First-principles data

| compound | symmetry | case | expt. | functional | remark | result |
|---|---|---|---|---|---|---|
| BaO6SrTi2 | P4mm | +3% equibiaxial strain in (001) | - | optB88-vdW | doubtful | hole mass (harmonic mean over directions) 1.234 m_e |
| SrZrO3 | Pm-3m | on the lattice of SrRuO3 | unstrained SrZrO3 (perovskite, Pnma): Young's modulus 170 GPa | GGA-PBE | - | shear modulus (Hill average) 124.0 GPa; Young's modulus (Hill average) 324.7 GPa; elastic constant C11 576.3 GPa; elastic constant C12 136.6 GPa; elastic constant C44 82.92 GPa |